Formula & Case & Functional & Remark & Result \\
\hline
pristine (10$\bar{1}$0) surface of wurtzite ZnO & ordered monolayer of the amine C6H7N (R-NH2 → RNH2*, R = phenyl), 2.39 molecules per nm², 2 per cell & BEEF-vdW on rev-vdW-DF2 geometries & not checked against measurements & per-molecule reaction energy ΔE$_r$ (from the uncoated surface and gaseous reactant, ΔE$_r$ < 0 favorable) -1.32 eV \\
w-AlN & zirconium–zirconium complex (Zr$_\text{Al}$–Zr$_\text{Al}$), in its lowest form at each charge & DFT-HSE06 & the spin is unsure; its two charges lie on unlike sites or axes; not checked against measurements & charge-state transition level (+1/0) referenced to the VBM 4.03 eV; pressure coefficient of the energy separation from the VBM up to the (+1/0) level -2 meV/GPa; rate of change with pressure of E$_C$ − E$_T$ for the (+1/0) level 46 meV/GPa \\